DFT results

Compound & System & Functional & Remark & Elastic stiffness constant C$_{44}$ [GPa] & Elastic stiffness constant C$_{55}$ [GPa] & Elastic stiffness constant C$_{66}$ [GPa] \\
\hline
polar orthorhombic Hf$_{0.5}$Zr$_{0.5}$O$_{2}$ whose cation sites are 6.25% Al and 3.12% Ti, with 1.56% of the O sites vacant to compensate & no applied stress, random alloy modelled by one Zr$_{15}$Hf$_{14}$Al$_{2}$TiO$_{63}$ SQS, single-domain, axis convention: 1 the longest axis, 3 parallel to P on the fluorite-referenced branch & DFT-PBEsol & not checked against measurements & 68 & 58 & 98 \\
vacancy-compensated Ba-doped Pca2₁ Hf$_{0.5}$Zr$_{0.5}$O$_{2}$, Ba on 6.25% of cation sites and vacancies on 3.12% of O sites & single-domain (001) epitaxial film at 0% in-plane biaxial strain, single Hf$_{15}$Zr$_{15}$Ba$_{2}$O$_{62}$ SQS, 1 ∥ long axis, 3 ∥ polarization defined relative to the fluorite phase & DFT-r2SCAN & not checked against measurements & 85 & 73 & 99 \\
HfO$_{2}$:(Al,Mo) in the polar Pca2₁ phase, on 12.5% and 6.25% of cation sites respectively & no applied stress, random alloy modelled by one Hf$_{26}$Al$_{4}$Mo$_{2}$O$_{64}$ SQS, single-domain, axis convention: 1 the longest axis, 3 parallel to P on the fluorite-referenced branch & r²SCAN+rVV10 & not checked against measurements & 76 & 50 & 94 \\
ZrO$_{2}$:(Ge,Ce) in the polar Pca2₁ phase, on 6.25% and 6.25% of cation sites respectively & no applied stress, random alloy modelled by one Zr$_{28}$Ge$_{2}$Ce$_{2}$O$_{64}$ SQS, single-domain, axis convention: 1 the longest axis, 3 parallel to P on the fluorite-referenced branch & DFT-HSE06 & not checked against measurements; the polar phase is strongly distorted & 61 & 17 & 77 \\
polar orthorhombic (Pca21) ZrO2 with La on 6.25% of the cation sites and Cl on 3.12% of the anion sites & stress-free, one quasi-random Zr30La2O62Cl2 cell, single domain, axis 1 the long one and 3 along the polarization as counted from fluorite & DFT (LDA) & not checked against measurements & 80 & 86 & 112 \\
polar orthorhombic (Pca21) ZrO2 with Sc on 6.25% of the cation sites and Cl on 3.12% of the anion sites & stress-free, one quasi-random Zr30Sc2O62Cl2 cell, single domain, axis 1 the long one and 3 along the polarization as counted from fluorite & DFT-PBEsol & not checked against measurements & 76 & 78 & 111 \\
polar orthorhombic (Pca21) Hf0.25Zr0.75O2 with Si on 3.12% of the cation sites & stress-free, one quasi-random Zr24Hf7SiO64 cell, single domain, axis 1 the long one and 3 along the polarization as counted from fluorite & DFT-HSE06 & not checked against measurements & 83 & 64 & 108 \\
C-doped Pca2₁ ZrO$_{2}$ with C substituting on 1.56% of the anion sublattice and compensating O vacancies on 1.56% of O sites & zero stress, Zr$_{32}$CO$_{62}$ supercell, single domain, axis 1 ∥ long axis, axis 3 ∥ P (fluorite reference) & DFT-PBEsol & not checked against measurements & 74 & 72 & 102 \\
vacancy-compensated Al-doped Pca2₁ Hf$_{0.25}$Zr$_{0.75}$O$_{2}$, Al on 12.5% of cation sites and vacancies on 3.12% of O sites & no applied stress, random alloy modelled by one Zr$_{21}$Hf$_{7}$Al$_{4}$O$_{62}$ SQS, single-domain, axis convention: 1 the longest axis, 3 parallel to P on the fluorite-referenced branch & DFT (LDA) & not checked against measurements; a more distorted form of the stress-free polar phase is lower & 76 & 51 & 92 \\
polar orthorhombic (Pca21) Hf$_{0.5}$Zr$_{0.5}$O$_{2}$ with Al on 3.12% of the cation sites and H on 1.56% of the anion sites & no applied stress, random alloy modelled by one Zr$_{16}$Hf$_{15}$AlO$_{63}$H SQS, single-domain, axis convention: 1 the longest axis, 3 parallel to P on the fluorite-referenced branch & r²SCAN+rVV10 & not checked against measurements & 92 & 90 & 130 \\
polar orthorhombic (Pca21) HfO2 with Se on 1.56% of the anion sites & stress-free, Hf32O63Se cell, single domain, axis 1 the long one and 3 along the polarization as counted from fluorite & DFT-PBEsol & not checked against measurements & 85 & 89 & 127 \\
HfO$_{2}$:(La,V) in the polar Pca2₁ phase, on 3.12% and 3.12% of cation sites respectively & no applied stress, random alloy modelled by one Hf$_{30}$LaVO$_{64}$ SQS, single-domain, axis convention: 1 the longest axis, 3 parallel to P on the fluorite-referenced branch & DFT-PBEsol & not checked against measurements & 82 & 75 & 114 \\